Simulation summary

The metal atom (of those within 4 Å) whose 1s level changes most at interstitial H (charge +1) in amorphous Ga-Zn mixed oxide with a molar Ga-to-Zn ratio of 1:2 was studied in r2SCAN ΔSCF (remark: not checked against measurements; a learned potential made the glass; without the cell's charged background, about 0.2 eV higher per unit of positive charge; most sites include a lasting rearrangement of the glass), where its average Ga 2p chemical shift at 10 gallium sites from the mean gallium binding energy in the defect-free film equals 0.19 eV, its lowest Ga 2p binding energy shift among 10 Ga sites with respect to the Ga average in the defect-free film equals -0.13 eV and its highest gallium 2p binding-energy shift among the 10 sites occupied by gallium, with that element's mean in the defect-free film taken as zero equals 0.50 eV.